{"compound": "free-standing Hf0.5Zr0.5O2 slab (parent phase: antipolar orthorhombic Pbca, orientation: (011), cation layers: 7)", "system": "indexed on a 10.0 × 5.2 × 5.1 Å cell, Hf and Zr in alternate planes, bare", "method": "LDA on r²SCAN+rVV10 geometries", "remark": "not checked against measurements", "surface energy γ (mean of both faces) [J/m²]": 1.97, "energy with respect to the bulk monoclinic (P21/c) phase [meV per cation]": 668.0, "E_rel of the parent crystal (reference: bulk monoclinic P21/c) [meV per cation]": 26.8, "absolute vacuum-level difference between the two surfaces [eV]": 0.03}
{"compound": "freestanding (-111)-oriented monoclinic HfO2 (P21/c) thin film with a thickness of 8 cation layers", "system": "with 4 × (O replaced by 2 F) on each face per 44 Å² cell", "method": "PBEsol on r²SCAN+rVV10 geometries", "remark": "not checked against measurements", "surface energy γ (mean of both faces, relative to the crystal and free HF and H2O at 0 K) [J/m²]": -0.89, "ΔE vs. bulk m-phase (P21/c) and free HF and H2O at 0 K [meV per cation]": -151.4, "ΔE per O → 2 F exchange vs. the bare slab (HF in, H2O out, negative if favorable) [eV]": -1.405, "absolute vacuum-level difference between the two surfaces [eV]": 0.00}
{"compound": "polar o-phase (Pca21) ZrO2 (101) film with 8 layers of metal ions and vacuum on both sides", "system": "polar axis c, with 4 H2O taken up on each face and 1 × (H⁺ taken off on the positive face and H⁺ added on the negative face) per 37 Å² cell", "method": "r²SCAN on r²SCAN+rVV10 geometries", "remark": "not checked against measurements", "surface energy γ (mean of both faces, relative to the crystal and free H2O at 0 K) [J/m²]": -0.48, "energy above the monoclinic bulk (space group P21/c), with H2O referenced to the free molecule at 0 K [meV per cation]": -89.9, "E_rel of the parent crystal (reference: bulk monoclinic P21/c) [meV per cation]": 50.0, "ΔE_ads per cell for H2O on the clean film (negative for exothermic adsorption) [eV]": -11.038}